Calculated properties

HISS gives tetragonal YC2 (biaxially strained by -1% in the (001) plane) a calculated energy gap of 0.0 eV. Measurements on unstrained YC2 (CaC2 type (C11a), body-centred tetragonal, I4/mmm) find a band gap of 0 eV (a metal, no gap).